First-principles data

With r2SCAN+rVV10, we obtain for Pm-3m NbO(100) on Pm-3m NdB6(111) a W_sep of 2.67 J/m², a shortest nearest-neighbour distance across the interface of 2.21 Å and a work function of NbO minus that of NdB6 of -0.66 eV.
With r2SCAN+rVV10, we obtain for Pm-3m NiAl(111) on I4/mmm Mn2Au(110) a W_sep of 2.93 J/m², a shortest nearest-neighbour distance across the interface of 2.28 Å and a work function of NiAl minus that of Mn2Au of -0.24 eV.
Calculations on P3121 IrGe4(0001) on P21/m V2O5(001) with r2SCAN+rVV10 (remark: this method failed a lab check: work of separation) yield a W_sep of 1.13 J/m².
With r2SCAN+rVV10, we obtain for P4/nmm InBi(001) on I4/m Ti5Se4(110) a W_sep of 0.57 J/m², a shortest nearest-neighbour distance across the interface of 2.90 Å and a work function of InBi minus that of Ti5Se4 of 0.87 eV.